Ba3Pd2Zn4 (space group C2/m, No. 12) by r2SCAN => single-crystal elastic constant C11 50.1 GPa, single-crystal elastic constant C12 34.7 GPa, single-crystal elastic constant C13 28.1 GPa, single-crystal elastic constant C22 61.5 GPa, single-crystal elastic constant C23 33.7 GPa, single-crystal elastic constant C33 51.6 GPa
C6H5ClIN (space group P2_12_12_1, No. 19) by r2SCAN+rVV10 => number of 5p electrons per iodine atom in filled states 4.9, barycentre of the filled part of the I 5p band referenced to the valence band edge Ev -2.22 eV, number of 3p electrons per chlorine atom in filled states 5.1, barycentre of the filled part of the Cl 3p band referenced to the valence band edge Ev -3.77 eV
Na2CuAlP2 (space group Ibam, No. 72) by r2SCAN => mean atomic volume 17.9 Å³/atom
NaPdIO6 (space group P-31c) by r2SCAN => energy separation ΔE to the next valence band 0.00 eV
BaPd5In2 (space group Immm) by r2SCAN => Ba-site Vzz -3.39 ×10²¹ V/m², EFG asymmetry parameter η at the Ba site 0.14, magnitude of e²qQ/h at the Ba site 19.3 MHz, highest NQR transition frequency for Ba 9.69 MHz, In-site Vzz 7.88 ×10²¹ V/m², EFG asymmetry parameter η at the In site 0.39
normal spinel MgIn2S4 by r2SCAN => electron effective mass mn* (density of states) 0.84 m₀, effective conduction band density of states (300 K) 1.9e+19 cm⁻³, energy difference between the first and second conduction bands 0.00 eV, mh* 1.9 m₀, hole DOS mass mdh 6.4 m₀, effective density of states at the valence band edge at room temperature 4.1e+20 cm⁻³
CoPt3 (space group P-6m2, No. 187) by r2SCAN => average interband dielectric loss factor ε″ over the 800–2500 nm band 49
VWMn4 (space group F-43m, No. 216) by r2SCAN => intraband plasma frequency 2.76 eV, Fermi velocity vF (rms) 2.00 ×10⁵ m/s, figure of merit ρ0λ 14.1 ×10⁻¹⁶ Ω m², degree of transport spin polarisation 29 %